DFT results

compound; space group; case; functional; remark; result
Si in place of C close to the boundary between the SiO2 film and the 4H-SiC(1-100) substrate; -; site in the amorphous SiO2 film, 0.2 Å off interface 2, bonds to 1 oxygen and 3 silicon; HSE06 hybrid DFT; "one site in one model; its depth differs with its charge"; "integrated spin density in charge state +1 1 μB; Si–C bond length, the shortest bond of the Si atom, in charge state +1 1.843 Å; atomic charge of Si in the intrinsic atomic orbital basis, charge state +1 0.85 e; highest Hirshfeld atomic spin density, on Si, q = +1 0.22 μB"
Mo2C; Pbcn; niobium dopant on a molybdenum site (Nb(Mo)); RPBE on r²SCAN geometries; not checked against measurements; dissolution energy of Nb with elemental bulk Nb and Mo as reference states -0.69 eV
Si; -; manganese on a lattice site (Mn(Si)), charge state +1, 2 unpaired electrons; DFT (PBEsol); "from a small supercell, whose images affect the defect strongly; sensitive to a small gap between the defect's levels"; radial force constant kr between Mn and each of its 4 nearest Si neighbours 6.6 eV/Å²
Na-doped ZnTe (F-43m, 5.6×10²⁰ cm⁻³, 3.12% of Zn sites substituted); -; neutral dopants in a periodic supercell, lattice constants fixed at the undoped r2SCAN+rVV10 values, without SOC; TASK on r²SCAN geometries; the same calculation in HSE06 missed its lab check; "shift of the absorption edge to higher energy 0.239 eV; optical m* for p-type carriers 0.572 mₑ; bare free-carrier plasmon energy 1.16 eV"
O-vacancy defect near the interface between HfO2 and GaN(0001); -; 0.8 Å into the amorphous HfO2 from interface 1, the Ga face, (0001), of GaN against HfO2, total charge +2, reaction: H in the O vacancy + H on a nearby anion → the vacancy + H2; r²SCAN + transition-state theory with a kT/h prefactor; "one path at one site in one model; may include a change elsewhere in the stack; the reactants have a lower arrangement; not checked against measurements"; "log10 of the forward rate constant (s⁻¹) from the ZPE-corrected barrier at 125 °C -1.0; log10 of the forward rate constant (s⁻¹) from the ZPE-corrected barrier at 400 °C 4.9"
single Cl atom inserted into amorphous Ti35Si22N43; -; 1 cell, minimum-energy site, neighbor distances d(Ti) = 2.45, 2.55, 2.61, 2.70 Å, excl. ZPE; PBEsol on rescaled r²SCAN geometries; "not checked against measurements; a site's energy may be too low, if the glass itself settled; a most stable site has a host atom moved to another place, and a lower one may have been missed; a learned potential made the glass"; incorporation energy per atom at the most stable site (Cl2 gas reference) -1.25 eV
InAlP2:Ge (P-4m2, [Ge] = 6.8×10²⁰ cm⁻³, 6.25% of In sites); -; chemically ordered alloy, periodic neutral impurities, r2SCAN lattice of the undoped host, spin-orbit coupling neglected; TASK on r²SCAN geometries; not checked against measurements; "calculated ε̄_s(maj) − EV of the in-gap Ge s level, majority spin 1.90 eV; calculated E_min − E_VBM of the majority-spin Ge s in-gap band 1.75 eV; calculated top of the majority-spin Ge s impurity band in the band gap, measured from the valence band maximum 1.97 eV; filling fraction of the majority-spin Ge s state in the bandgap 99 %; share on Ge of the majority-spin Ge s level in the gap 29 %"
GaF3(01-12) at its sixfold site; -; ligand transfer F* + TiCl4 → Cl* + TiFCl3, which hands Cl to a top Ga atom (originally bonded to 6 F), 2.01 nm² cell; ωB97M-V//r²SCAN+rVV10; "r2SCAN+rVV10 missed its lab check on barriers; a higher saddle may lie on the way; a more strongly bound state lies off this path; the saddle covers only part of the step; the saddle may be that of another motion"; max_(i<j) (Ej − Ei) along the reaction path, including desorption 1.25 eV